DFT results

Q: What does PET-OMat-S (machine-learned potential) give for TiCuAl (#187)?
A: The G_VRH is 67.50 GPa, the Young's modulus E in the Hill approximation is 168.7 GPa, the single-crystal elastic constant C11 is 221.2 GPa, the single-crystal elastic constant C12 is 70.76 GPa, the single-crystal elastic constant C13 is 68.66 GPa and the single-crystal elastic constant C33 is 161.8 GPa.

Q: What does DFT (PBEsol) give for thortveitite-type scandium digermanate(110) (thickness t = 5.1 Å)?
A: The calculated VBM–CBM gap is 3.79 eV.

Task: estimate the r2SCAN-L result for La substituting for Sr in SrCa7 (Fm-3m) (1 in 4).
Answer: density of states within about 0.4 eV of the Fermi energy 1.231 states/eV per atom

Q: What does TM give for substitutional Mg (Mg_Pt) in fcc platinum (1/27 substitution) (remark: doubtful: it includes the strain energy of another functional's geometry)?
A: The substitution energy is -2.29 eV.

Task: estimate the r2SCAN meta-GGA result for a neutral Co-on-Rh antisite (Co_Rh) in RhCo₃N (#221) (40 atoms per supercell).
Answer: density of states within about 0.4 eV of the Fermi energy 0.858 states/eV per atom, degree of spin polarisation around E_F -79.67 %, net spin magnetisation per cell 52.35 μB and maximum spin magnetic moment on a single atom 2.066 μB

Task: estimate the DFT (PBEsol) result for Mn₄Rh₃AuSb₄ (#215).
Answer: V/N 18.7 Å3/atom

Q: What does DFT (PBEsol) give for P substituting for As in Rb2SnAs2 (Ibam) (1 in 12)?
A: The substitution energy is 0.12 eV.

Task: estimate the rev-vdW-DF2 result for Y₄PtGa₃ (#1).
Answer: density of states within about 0.4 eV of the Fermi energy 0.807 states/eV per atom

Task: estimate the MACE-MPA-0 (machine-learned potential) result for MoNi₂ (#139).
Answer: ΔH_f 0.00 eV/atom

Task: estimate the DFT (PBEsol) result for a (101̄0)-cut slab of Ca₂Ag (approx. thickness 7 Å, Mg instead of the outermost Ca).
Answer: density of states within about 0.2 eV of the Fermi energy 0.734 states/eV per atom

Q: What does r2SCAN+SOC give for a neutral vacant Cu site (Va_Cu) (next to 10 Cu) in YCu₁₁Zn (#2) (26 atoms per supercell)?
A: The density of states within about 0.4 eV of the Fermi energy is 0.358 states/eV per atom.

Q: What does DFT (PBEsol) give for monoclinic double perovskite Sr₂ScNbO₆(010) (thickness t = 5.7 Å)?
A: The ionization potential (IP) is 4.93 eV.